DFT results

## reduced-density amorphous InGaZnO₄ (ρ = 5.53 g cm⁻³), O atom (of a hydroxyl; neighbours Ga at 1.92 Å (which has 4 O), Zn at 1.96 Å (4 O), Zn at 2.39 Å (5 O); H at 0.974 Å; 0.97 Å from the defect) at interstitial H (charge +1; as a hydroxyl; nearest metals Zn at 2.3 Å, Ga at 2.4 Å, Zn at 2.8 Å, Zn at 2.9 Å and Zn at 3.1 Å)
r2SCAN results
remark: such values missed their lab check; a learned potential made the glass; the sign means little, as η is near 1
quadrupole coupling C_Q of ¹⁷O: -6.25 MHz
field-gradient asymmetry η: 0.89